First-principles data

| Formula | Symmetry | Case | Method | Mean atomic volume [Å3/atom] |
|---|---|---|---|---|
| AlTi | No. 187 | (0001)-plane biaxial strain: -3% | MACE-MPA-0 (machine-learned potential) | 15.8 |